Calculated properties

Ag [Fm-3m], (110) surface, 5.7 Å film
functional: PBE
surface energy per unit area: 0.89 J/m2
expt.: Ag (Fm-3m): mean surface energy = 1.14 J/m²

C16 Al2Cu (101), 9.4 Å thick layer
functional: rVV10
remark: doubtful: it includes the strain energy of another functional's geometry
surface energy per unit area: 1.18 J/m2

ordered Ga0.5Al0.5P (010) [Pmc21, #26], 20.0 Å thick layer
functional: PBEsol
surface energy per unit area: 0.90 J/m2

α-titanium (0001), 9.2 Å thick layer
functional: PET-MAD-S 1.6 (machine-learned potential)
surface energy per unit area: 2.19 J/m2
expt.: Ti (P63/mmc): mean surface energy = 1.7 J/m²

ordered CdS0.6Te0.4 (100) [I-4m2, #119], 8.8 Å thick layer
functional: Stillinger-Weber (force field)
surface energy per unit area: 0.72 J/m2

MoCo2B4 (001) [Immm, #71], 6.2 Å thick layer
functional: PET-MAD-S 1.6 (machine-learned potential)
surface energy per unit area: 2.46 J/m2

marcasite-type nickel diarsenide (100), 7.0 Å thick layer
functional: r2SCAN
remark: doubtful: it includes the strain energy of another functional's geometry
surface energy per unit area: 1.36 J/m2

hexagonal tungsten silicide (0001), 6.6 Å thick layer
functional: MS2
remark: doubtful: it includes the strain energy of another functional's geometry
surface energy per unit area: 2.31 J/m2

CaLi2 (100) [I4/mmm, #139], 17.1 Å thick layer
functional: PBE
remark: doubtful: it includes the strain energy of another functional's geometry
surface energy per unit area: 0.51 J/m2

indium monoantimonide (110), 6.9 Å thick layer
functional: PBE
remark: doubtful: it includes the strain energy of another functional's geometry
surface energy per unit area: 0.37 J/m2

HfMoN2 (11-20) [P-6m2, #187], 5.4 Å thick layer
functional: PBE
remark: doubtful: it includes the strain energy of another functional's geometry
surface energy per unit area: 0.92 J/m2

wurtzite magnesium telluride (11-20), 20.5 Å thick layer
functional: PW91
surface energy per unit area: 0.32 J/m2

mercury(II) sulfide (10-10) [P63mc, #186], 7.4 Å thick layer
functional: LDA
surface energy per unit area: 0.43 J/m2

ordered Hf0.5Zr0.5O2 (001) [P21/c, #14], 5.3 Å thick layer
functional: LDA
surface energy per unit area: 1.58 J/m2

MoPb2 [P6422], (0001) surface, 5.0 Å film
functional: EAM (force field)
surface energy per unit area: 0.11 J/m2

W2MoSi6 [C2/m], (100) surface, 11.8 Å film
functional: SevenNet-l3i5 (machine-learned potential)
surface energy per unit area: 2.41 J/m2